DFT results

We ran DFT (r2SCAN) on the β-HgS(110) surface (16.7 Å film) and found that its ionization potential is 5.74 eV. Experimentally, HgS (phase not stated) has an ionisation energy of 5.9 eV (photoelectric threshold).

When the orthorhombic TiHfN(010) surface (Cmmm) (7.5 Å film) is calculated with DFT (PBEsol), the density of states within about 0.2 eV of the Fermi level is 0.926 states/eV per atom.

When the tetragonal NaLuSSe(110) surface (I41md) (11.9 Å film) is calculated with DFT (PBEsol), the computed smallest direct gap is 2.080 eV.

When the wurtzite GaN(10-10) surface (P63mc) (11.2 Å film) is calculated with PBE+D3(BJ) (remark: doubtful: it includes the strain energy of another functional's geometry), the surface energy is 1.91 J/m2.

We ran DFT (r2SCAN) on the rhombohedral Pb2SSe(11-20) surface (R-3m) (6.4 Å film) (remark: doubtful: it includes the strain energy of another functional's geometry) and found that its surface energy is 0.62 J/m2.

We ran DFT (LDA) on tetragonal PbSnSeTe (P4/nmm) and found that its volume is 29.5 Å³/atom.

When Cd4Ca4As3PCl4 (P-6m2) is calculated with PBE+D4, the formation energy is -1.10 eV/atom.

We ran DFT (PBE) on the monoclinic PdP2(100) surface (C2/c) (11.8 Å film) and found that its work function is 5.07 eV.

When the rhombohedral AlInMgO4(11-20) surface (R3m) (6.6 Å film) is calculated with PBE+D3(BJ), the ionization potential is 5.74 eV.

When the 2H-AlN(11-20) surface (7.8 Å film) is calculated with SCAN, the ionization potential is 5.90 eV. Experiment gives AlN (P63mc) an ionisation energy of 9.5 eV (air-exposed epitaxial film, unchanged after sputter and anneal, synchrotron ARUPS).

We ran revPBE on the orthorhombic TiHfSi2(100) surface (Pmn21) (5.6 Å film) and found that its computed band gap is 0.00 eV.

We ran PBEsol+D3 on a two-dimensional crystal of rhombohedral Al2SeS (R3m) (1 layer) (remark: doubtful) and found that its electron affinity is 4.18 eV.

When trigonal Pt3S2Se4 (P3m1) is calculated with r2SCAN+D3(BJ)-ATM (remark: doubtful: it relaxed to a cell whose proportions differ from the given one's by over 8%), the density of states within about 0.4 eV of the Fermi level is 0.098 states/eV per atom.

We ran DFT (PBEsol) on tetragonal Zr2GeSiO8 (I-4) and found that its lattice constant a is 4.808 Å and its lattice constant c is 10.49 Å.

When monoclinic Sn9Se16Cl2 (C2/m) (close pair) is calculated with MACE-MPA-0+D3(BJ) (machine-learned potential), the interaction energy of the pair (negative for attraction) is 0.176 eV.

When Bi substituting for Cr in CrReO4 (P-43m) (1 in 8) is calculated with DFT (r2SCAN), the largest spin moment on one atom is 3.314 μB.